compound, theory, remark, result
single Ru adatom on Mo(110) with Ta in a quarter of its top layer, transition-state theory on r2SCAN+rVV10, not checked against measurements; the added element's arrangement is assumed, "surface-diffusion hop rate per path, lowest-barrier direction, 25 °C 0.0035 s⁻¹; surface-diffusion hop rate per path, lowest-barrier direction, 100 °C 3.2 s⁻¹; surface-diffusion hop rate per path, lowest-barrier direction, 250 °C 7600 s⁻¹; surface-diffusion hop rate per path, lowest-barrier direction, 400 °C 560000 s⁻¹"
single Mo adatom on Cu(111) with Ta in a quarter of its top layer, transition-state theory on RPBE, "not checked against measurements; the adatom is metastable, as it's lower once it enters or rearranges the surface; the adatom is partly embedded, or the surface buckles under it; functionals disagree on its spin; the added element's arrangement is assumed; the prefactor is assumed, and may be tenfold off", "surface-diffusion hop rate per path, lowest-barrier direction, 25 °C 5.7e+06 s⁻¹; surface-diffusion hop rate per path, lowest-barrier direction, 100 °C 1.2e+08 s⁻¹; surface-diffusion hop rate per path, lowest-barrier direction, 250 °C 4e+09 s⁻¹; surface-diffusion hop rate per path, lowest-barrier direction, 400 °C 3e+10 s⁻¹"
a single Co adatom on one layer of pseudomorphic Mo on Ru(0001), transition-state theory on r2SCAN+rVV10, not checked against measurements; functionals disagree on its spin; the added element's arrangement is assumed, "surface-diffusion hop rate per path, lowest-barrier direction, 25 °C 1.8e+10 s⁻¹; surface-diffusion hop rate per path, lowest-barrier direction, 100 °C 5.1e+10 s⁻¹; surface-diffusion hop rate per path, lowest-barrier direction, 250 °C 1.7e+11 s⁻¹"